First-principles data

With SevenNet-l3i5+D3(BJ) (machine-learned potential), we obtain for tetragonal perovskite barium titanium oxide an E − E(C2221) of -5.00 meV atom⁻¹.
Calculations on ScPbPBr₂ (#187) with HSEsol yield a computed bandgap energy of 1.63 eV.
Calculations on CdHgSeTe (#160) (+3% (0001) biaxial strain) with PBE yield a computed bandgap energy of 0.00 eV.
With r²SCAN, we obtain for hexagonal LiO (P63/mmc) (+1% uniaxial strain along [11-20]) a conduction-band effective mass of 0.88 m₀.
With PBE, we obtain for a two-dimensional crystal of HfZrS₄ (at the lattice parameters of HfTiS₄) a mh* (harmonic average over directions) of 0.248 m₀.
Calculations on YScInN₃ (#8) (+1.5% shear, axes [001] and [010]) with LDA yield a mh* (harmonic average over directions) of 0.457 m₀.
With PET-OMat-S (machine-learned potential), we obtain for YbMg₂Sb₂ (#164) (-0.75% (0001) biaxial strain) (remark: doubtful: it relaxed to a cell whose proportions differ from the given one's by over 8%) a lowest Γ-point phonon frequency excluding acoustic modes (imaginary reported as negative) of 85.27 1/cm.
Calculations on K₂TaNbO₆ (#25) (+3.6% shear, axes [001] and [100]) with PBE (remark: doubtful: the cells may differ in a second way, such as a distortion that only some of them made, so their differences needn't come from the stated change) yield a mh* (harmonic average over directions) of 1.562 m₀, a strain energy of 3.458 meV atom⁻¹ and a τ of 2.926 GPa.